First-principles data

| Crystal | Space group | System | Method | Remark | Result |
|---|---|---|---|---|---|
| C4H21NO6 | P2_1/m, no. 11 | at a pressure of 2 GPa | rVV10 | - | lowest ω_opt(Γ) (< 0 if imaginary) 38.64 cm⁻¹ |
| AlAsSiS | P3m1, no. 156 | biaxially strained by -1% in the (0001) plane | LAK | - | mh* (harmonic average over directions) 0.600 mₑ; median of the energy distribution of optical transitions 5.586 eV |
| ScCoBC | Pmm2, no. 25 | - | AM05 | - | calculated electronic band gap 0.00 eV |
| Sc2Pd6B | Fm-3m | - | vdW-DF2 | - | calculated electronic band gap 0.00 eV |
| beta-molybdenum digermanide | I4/mmm, no. 139 | - | DFT-r2SCAN | - | Debye temperature from elastic constants 537.0 K |
| HfSn2TiS8 | C2/m, no. 12 | - | DFT-r2SCAN | - | ⟨dNN⟩ (Ti site, 6-fold coordination) 2.464 Å |
| Co3Ir | Immm, no. 71 | - | TM | - | mean density of states in a window of roughly ±0.2 eV centred on EF 1.118 states/eV per atom; average band velocity magnitude at EF 3.126 10⁵ m/s; DOS spin polarization near EF -62.35 %; maximum local spin moment 1.970 μ_B |
| VNi | P4/mmm, no. 123 | uniaxial [001] strain of -0.5% | DFT-r2SCAN | - | volume per atom 11.6 Å³ per atom |
| La4SnPbO10 | P2/m | +4.5% uniaxial strain along [010] | B3LYP | - | calculated electronic band gap 2.83 eV |
| C20H8N2S4 | P2_1, no. 4 | at a pressure of 6 GPa | DFT (LDA) | - | calculated electronic band gap 1.34 eV |
| C10H8Br2F2N2Pd | P-1, no. 2 | at a pressure of 1 GPa | DFT (LDA) | doubtful | mh* (harmonic average over directions) 2.401 mₑ |
| MgPd2Ag | F-43m, no. 216 | - | MACE-MPA-0 (machine-learned potential) | - | relative energy E_rel (reference: P4/mmm structure) 94.95 meV atom⁻¹ |
| Ti2Co3Ni2Al3 | P4mm, no. 99 | uniaxial [100] strain of +3% | DFT-PBEsol | - | mean density of states in a window of roughly ±0.2 eV centred on EF 0.737 states/eV per atom; DOS spin polarization near EF -2.75 %; maximum local spin moment 0.523 μ_B; elastic strain energy 2.397 meV atom⁻¹; uniaxial stress (tension positive) 2.697 GPa |
| YSc4Pt5 | P4/mmm, no. 123 | - | MACE-MPA-0 (machine-learned potential) | without LO-TO splitting | ω_max(Γ) 251 cm⁻¹ |
| TiPtS4 | P2/m, no. 10 | at a pressure of 1.5 GPa | DFT-HSE06 | - | calculated smallest valence-to-conduction band gap at the same k-point 1.129 eV |
| LiMgFeO3 | Imm2, no. 44 | uniaxial [001] strain of +0.75% | LDA+U | - | magnetization M 0.00 μB per atom |